Simulation summary

Compound; Space group; Theory; Ratio of absorption cross-section to particle volume for a small sphere suspended in water at wavelengths of 400 to 700 nm [μm²/μm³]; Ratio of absorption cross-section to particle volume for a small sphere suspended in water at wavelengths of 700 to 1350 nm [μm²/μm³]
La2Ni3AlSi4; P-4m2, No. 115; r2SCAN meta-GGA; 14; 7.0
Ag8AuIn2; C2/m, No. 12; r2SCAN meta-GGA; 20; 1.8
Ba2PtSn3; Fmmm; r2SCAN meta-GGA; 16; 5.6
MnNi5Te; P4/mmm, No. 123; r2SCAN meta-GGA; 17; 3.5
SrPdAu4; F-43m, No. 216; r2SCAN meta-GGA; 22; 3.3
Sr4Zn3In; Pmm2, No. 25; r2SCAN meta-GGA; 40; 6.9
La3Rh2Ga4; C2/m, No. 12; r2SCAN meta-GGA; 18; 5.0
Hf3N; R-3c; r2SCAN meta-GGA; 15; 4.9
Zr2MnFe3; R-3m, No. 166; r2SCAN meta-GGA; 13; 3.6
Ta5Ru6Ga; Immm, No. 71; r2SCAN meta-GGA; 8.4; 4.3
TiCuGaSi; P4/nmm, No. 129; r2SCAN meta-GGA; 13; 6.8
Cu4GaP10; R3m, No. 160; r2SCAN meta-GGA; 5.8; 2.6